Q: What does RPBE//rev-vdW-DF2 give for the reaction Ru(PhEt)(chd)* + O* → Ru(chd)* + cyclo[C(CH2CH3)(O)CHCHCHCHCH]* on Ru(0001) precovered with 5.0 O per nm² (1.59 nm² cell, PhEt: ethylbenzene, chd: 1,3-cyclohexadiene) (remark: the clean surface's value is doubtful; only an estimate, as no saddle converged; the clean surface's cell may differ in width)?
A: The energy of the transition state less that on the clean surface, both relative to the gas is 0.67 eV.

Q: What does r2SCAN+rVV10//rev-vdW-DF2 give for the reaction SiH4* + I* → SiH3* + HI* on Si-terminated Mo3Si(110) precovered with 5.9 I per nm² (1.35 nm² cell) (remark: the same calculation in rev-vdW-DF2 missed its lab check on clean surfaces' barriers; the clean surface was searched harder than the layer; it binds differently on the clean surface)?
A: The energy of the transition state less that on the clean surface, both relative to the gas is 2.12 eV.

Task: estimate the r2SCAN+rVV10//rev-vdW-DF2 result for the reaction CH3CH(CH3)OH* → CH3CH(CH3)O* + H* on Mo(110) precovered with 10.7 CO per nm² (1.12 nm² cell) (remark: the same calculation in rev-vdW-DF2 missed its lab check on clean surfaces' barriers; it binds differently on the clean surface).
Answer: energy of the transition state less that on the clean surface, both relative to the gas 1.29 eV

Task: estimate the optB88-vdW//rev-vdW-DF2 result for the reaction AlH(CH3)2* → AlH(CH3)* + CH3* on Al-terminated RuAl(100) precovered with 2.5 (EtCp) per nm² (1.61 nm² cell) (remark: the same calculation in rev-vdW-DF2 missed its lab check on clean surfaces' barriers; the barrier may be too high, as the path starts above the reactants' lowest state; the layer rearranges into a higher form than its reference, and a lower one may exist; the search may have missed a lower arrangement of the layer; the barrier may be too low, as DFT didn't follow the whole path; the clean surface's cell may differ in width).
Answer: energy of the transition state less that on the clean surface, both relative to the gas 1.56 eV

Q: What does RPBE//rev-vdW-DF2 give for (CH3)2NNH2* dissociation to N(CH3)2* + NH2* on Ir(111) with 3.1 acac/nm² preadsorbed (1.61 nm² cell, acac: acetylacetonate) (remark: the layer has a lower arrangement that the search missed; the layer rearranges into a higher form than its reference, and a lower one may exist; the search may have missed a lower arrangement of the layer; it binds differently on the clean surface; the clean surface's cell may differ in width)?
A: The energy of the transition state less that on the clean surface, both relative to the gas is 2.66 eV.

Q: What does RPBE//rev-vdW-DF2 give for the dissociation of adsorbed Al(CH3)2Cl into adsorbed Al(CH3)2 and Cl on the Br-covered, Al-terminated Al3Ta(110) surface (7.2 Br nm⁻²) (1.4 nm² cell) (remark: the layer has a lower arrangement that the search missed; the surface itself rearranges; counts from the reactant's rearranged layer; may include a further rebuilding of the surface; the clean surface was searched harder than the layer; it binds differently on the clean surface; the clean surface's value is doubtful)?
A: The energy of the transition state less that on the clean surface, both relative to the gas is 1.01 eV.

Task: estimate the optB88-vdW//rev-vdW-DF2 result for the reaction Ni(acac)2* + H* → Ni(acac)* + Hacac* on Al/Ni-terminated NiAl(110) precovered with 11.0 H per nm² (1.64 nm² cell, Hacac: acetylacetone (enol), acac: acetylacetonate) (remark: the same calculation in rev-vdW-DF2 missed its lab check on clean surfaces' barriers; a lower path, on which other bonds change too, may exist; only an estimate, as no saddle converged; the clean surface's cell may differ in width; the clean surface's value is doubtful; it binds differently on the clean surface).
Answer: energy of the transition state less that on the clean surface, both relative to the gas 0.44 eV

Task: estimate the r2SCAN+rVV10//rev-vdW-DF2 result for the reaction TiCpCl3* + H* → TiCl3* + CpH* on Al-terminated γ-TiAl(110) precovered with 6.6 H per nm² (1.37 nm² cell) (remark: the same calculation in rev-vdW-DF2 missed its lab check on clean surfaces' barriers; the energy of spin polarization is rev-vdW-DF2's; the layer rearranges into a lower form than its reference; the clean surface's value is doubtful; the slab's lower magnetic state isn't used; it binds differently on the clean surface).
Answer: energy of the transition state less that on the clean surface, both relative to the gas -0.09 eV

Q: What does r2SCAN+rVV10//rev-vdW-DF2 give for the reaction Rh(MeCp)(chd)* → Rh(cyclo[CH2CHCHCHCHCH])(MeCp)* + H* on Rh(211) precovered with 11.2 H per nm² (1.78 nm² cell, chd: 1,3-cyclohexadiene) (remark: the same calculation in rev-vdW-DF2 missed its lab check on clean surfaces' barriers; the barrier may be too low, as DFT didn't follow the whole path; DFT didn't follow the whole path; the slab's lower magnetic state isn't used; the clean surface's value is doubtful; it binds differently on the clean surface)?
A: The energy of the transition state less that on the clean surface, both relative to the gas is 0.76 eV.

Q: What does optB88-vdW//rev-vdW-DF2 give for the reaction MoH2Cp2* → MoHCp2* + H* on Si-terminated tetragonal MoSi2(112) precovered with 6.1 Cl per nm² (1.65 nm² cell) (remark: the same calculation in rev-vdW-DF2 missed its lab check on clean surfaces' barriers; the surface itself rearranges; the layer rearranges into a higher form than its reference, and a lower one may exist; the search may have missed a lower arrangement of the layer; may include a further rebuilding of the surface; getting through the layer probably has a higher barrier; it binds differently on the clean surface)?
A: The energy of the transition state less that on the clean surface, both relative to the gas is 0.43 eV.

Q: What does RPBE//rev-vdW-DF2 give for AlH(CH3)2* → AlH(CH3)* + CH3* on F-precovered (11.9 nm⁻²) Al/Rh-terminated RhAl(110) (1.01 nm² cell) (remark: the layer has a lower arrangement that the search missed; the surface itself rearranges; may include a further rebuilding of the surface; it binds differently on the clean surface; the clean surface's value is doubtful)?
A: The energy of the transition state less that on the clean surface, both relative to the gas is -0.32 eV.

Task: estimate the optB88-vdW//rev-vdW-DF2 result for Br loss from TaBr5* to give TaBr4* and Br* on the Si-terminated (10-12) facet of TaSi2 already carrying 11.8 Si adatoms per nm² (1.53 nm² cell) (remark: the same calculation in rev-vdW-DF2 missed its lab check on clean surfaces' barriers; the clean surface was searched harder than the layer; the top lies below the separated reactants or products).
Answer: energy of the transition state less that on the clean surface, both relative to the gas 0.34 eV

Q: What does r2SCAN+rVV10//rev-vdW-DF2 give for the formation of SiH2Cl* and Cl* from SiH2Cl2* on the Co/Si-terminated CoSi(100) slab at an initial coverage of 13.7 Si* per nm² (1.17 nm² cell) (remark: the same calculation in rev-vdW-DF2 missed its lab check on clean surfaces' barriers; the slab's lower magnetic state isn't used; it binds differently on the clean surface)?
A: The energy of the transition state less that on the clean surface, both relative to the gas is 1.74 eV.

Q: What does RPBE//rev-vdW-DF2 give for the decomposition of SiHCl3* into SiCl3* and H* over Si-terminated C54 TiSi2(111) with N(CH3)2 preadsorbed at 3.7 × 10¹⁴ cm⁻² (1.36 nm² cell) (remark: the barrier may be too high, as the path starts above the reactants' lowest state; the layer rearranges into a higher form than its reference, and a lower one may exist; DFT didn't follow the whole path; the clean surface's value is doubtful)?
A: The energy of the transition state less that on the clean surface, both relative to the gas is 1.71 eV.

Q: What does RPBE//rev-vdW-DF2 give for the reaction TiCpCl3* → TiCl3* + (Cp)* on Al-terminated Al3Ti(110) precovered with 2.9 CH3CH(CH2)CH3 per nm² (1.4 nm² cell) (remark: the barrier may be too high, as the path starts above the reactants' lowest state; the layer rearranges into a higher form than its reference, and a lower one may exist; the search may have missed a lower arrangement of the layer; the clean surface's value is doubtful)?
A: The energy of the transition state less that on the clean surface, both relative to the gas is 2.18 eV.

Task: estimate the r2SCAN+rVV10//rev-vdW-DF2 result for the elementary step Ni(CH2CHCH2)2* → Ni(CH2CHCH2)* + CH2CHCH2* on NiSi(111) (Ni/Si termination) precovered with 1.7 CH2CHCH2 per nm² (1.16 nm² cell) (remark: the same calculation in rev-vdW-DF2 missed its lab check on clean surfaces' barriers; the layer rearranges into a higher form than its reference, and a lower one may exist; it binds differently on the clean surface).
Answer: energy of the transition state less that on the clean surface, both relative to the gas 0.76 eV